Simulation summary

Calculations on epsilon-V4Ag2O11 [C2/m, no. 12] with the study of doping limits (r²SCAN, against HSE06's band edges) yield an n-type doping limit (E_CBM − EF) of -0.42 eV, a p-type doping limit relative to the valence band maximum of 0.94 eV and a lower of the n-type and p-type doping limits of -0.42 eV. Calculations on triclinic CsGeTaS5 [P-1, no. 2] with the study of doping limits (r²SCAN, against HSE06's band edges) yield an n-type doping limit (E_CBM − EF) of -0.22 eV. With the study of doping limits (r²SCAN, against HSE06's band edges), we obtain for double perovskite MoMgBa2O6 an n-type doping limit (E_CBM − EF) of -0.73 eV and a p-type doping limit relative to the valence band maximum of 1.14 eV. Calculations on orthorhombic BiSrLi [Pnma, no. 62] with the study of doping limits (r²SCAN, against HSE06's band edges) yield an n-type doping limit (E_CBM − EF) of -0.253 eV and a p-type doping limit relative to the valence band maximum of -0.93 eV.